Computed values

## amorphous SiO2 film surface with an areal OH density of 4.1/nm², reaction O-H* + Ru(PhEt)(Et-chd) → O-Ru(PhEt)(Et-chd·H)* (Ru(PhEt)(Et-chd) = (1-ethyl-1,4-cyclohexadiene)(ethylbenzene)ruthenium), 1.45 nm² cell, gas at 10 Pa
transition-state theory on r2SCAN+rVV10 results
remark: this method missed its lab check on sticking probabilities; a higher saddle may lie on the way; a lower path may exist; an approximate top, which may be no true saddle; one patch of a glass that a learned potential made; the adsorbed and transition states count from slightly different forms of the surface; the product can fall back, so it assumes a further step that takes 1 s; the slab has a lower form
log10 of the net rate per site in s⁻¹ at 150 °C, ignoring competing reactions: -0.2
log10 of the net rate per site in s⁻¹ at 250 °C, ignoring competing reactions: -3.3
log10 of the net rate per site in s⁻¹ at 350 °C, ignoring competing reactions: -5.4
log10 of the net rate per site in s⁻¹ at 450 °C, ignoring competing reactions: -7.0